Computed values

compound	space group	functional	remark	top zone-centre optical mode [cm^-1]
CoPdSi2	#4	SevenNet-0 (machine-learned potential)	without LO-TO splitting	358